DFT results

At the transition-state theory on HSE06-D3(BJ)//r2SCAN+rVV10 level, the etch step (*Si)3SiH + HBr(g) → (*Si)2SiHBr + *SiH (HBr breaking the Si-Si back bond) on Si(111) with one H on each top Si atom (1.15 nm² cell) (remark: r2SCAN+rVV10 missed its lab check on barriers) shows a log10 of the reaction rate per free site (s⁻¹) from the gas at 1 Torr and 25 °C of -21.4, a log10 of the reaction rate per free site (s⁻¹) from the gas at 1 Torr and 250 °C of -10.8, a log10 of the reaction rate per free site (s⁻¹) from the gas at 1 Torr and 600 °C of -5.1, a base-10 logarithm of the forward rate constant in s⁻¹ at 25 °C, with the adsorbed state as the initial state of -15.0 and a base-10 logarithm of the forward rate constant in s⁻¹ at 250 °C, with the adsorbed state as the initial state of -3.3.
According to transition-state theory on HSE06-D3(BJ)//r2SCAN+rVV10 with a CCSD(T) cluster correction, the etch step (*O)SiF3 + H2O(g) → *OH + SiF3(OH)(g) (H2O breaking the last Si-O back bond; once the site has reacted with 2 HF) on F-terminated α-cristobalite SiO2(101) (4.9 F nm⁻²) (1.63 nm² cell) (remark: r2SCAN+rVV10 missed its lab check on barriers) has a log10 of the reaction rate per free site in s⁻¹ from the gas phase at 1 Torr and 25 °C of -15.1, a log10 of the reaction rate per free site in s⁻¹ from the gas phase at 1 Torr and 250 °C of -7.9, a log10 of the reaction rate per free site in s⁻¹ from the gas phase at 1 Torr and 600 °C of -3.9, a log10 of the forward rate constant (s⁻¹) at 25 °C, starting from the adsorbed reactant of -12.1, a log10 of the forward rate constant (s⁻¹) at 250 °C, starting from the adsorbed reactant of -1.8 and a log10 of the forward rate constant (s⁻¹) at 600 °C, starting from the adsorbed reactant of 3.7.
According to transition-state theory on r2SCAN+rVV10, the reaction SiCl2(g) + Cl* → SiCl3* (insertion in a surface bond) at a surface Si atom on Cl-terminated Si0.5Ge0.5(001)-(2×1), pseudomorphically strained to Si (−2.0%) (2.36 nm² cell) (remark: not checked against measurements; one random arrangement of the alloy) has a log10 of the reaction rate per free site in s⁻¹ from the gas at 1 Torr and 400 °C of 0.3, a log10 of the reaction rate per free site in s⁻¹ from the gas at 1 Torr and 600 °C of 0.6, a log10 of the reaction rate per free site in s⁻¹ from the gas at 1 Torr and 800 °C of 0.7, a log10 of the reaction rate per free site in s⁻¹ from the gas at 1 Torr and 1000 °C of 0.9, a base-10 logarithm of the rate constant (s⁻¹) at 400 °C, with the adsorbed state as the initial state of 9.1 and a base-10 logarithm of the rate constant (s⁻¹) at 600 °C, with the adsorbed state as the initial state of 9.7.